Computed values

| Compound | System | Theory | Remark | Result |
|---|---|---|---|---|
| SiMe4 adsorbed on β-Si3N4(0001) with 6.0 F and 6.0 NH per nm² | coverage 0.67 per nm², intact | r2SCAN+rVV10 | - | shortest non-bonded adsorbate H to surface H distance 2.21 Å |
| SiMe4 adsorbed on hydroxylated α-Al2O3(0001), with 15.3 bridging OH per nm² | coverage 0.73 per nm², intact | r2SCAN+rVV10 | - | shortest non-bonded adsorbate H to surface H distance 2.00 Å |
| acetic acid adsorbed on Si(110), with one H on each top Si atom | coverage 0.80 per nm², intact | r2SCAN+rVV10 | at best metastable, as a reacted form is lower in r2SCAN+rVV10 | shortest non-bonded adsorbate H to surface H distance 2.05 Å; largest change in C–H bond distance upon adsorption 0.006 Å; largest change in C–O bond distance upon adsorption -0.003 Å; largest change in O–H bond distance upon adsorption 0.003 Å |
| SiMeCl3 adsorbed on TiN(111), with a full layer of NH in the places of the next N | coverage 1.08 per nm², intact | r2SCAN+rVV10 | an idealized termination | shortest non-bonded adsorbate H to surface H distance 2.10 Å; largest change in Si–Cl bond distance upon adsorption 0.006 Å; largest change in Si–C bond distance upon adsorption -0.005 Å; largest change in C–H bond distance upon adsorption 0.003 Å |